polar orthorhombic (Pca21) ZrO2 with Bi on 12.5% of the cation sites and compensating vacancies on 3.12% of the O sites, zero stress, single Zr28Bi4O62 SQS, lowest-energy unconstrained switching path found, 32 f.u. reversed
functional: LDA
remark: not checked against measurements
ΔEsw (switching barrier): 56.6 meV per formula unit

wurtzite GaN with Gd on 16.7% of the cation sites, (0001) film at +1% biaxial strain, one quasi-random Ga40Gd8N48 cell, lowest unconstrained path found for polarization reversal in 48 formula units
functional: HSE06 on r²SCAN+rVV10 geometries
remark: not checked against measurements
ΔEsw (switching barrier): 80.2 meV per formula unit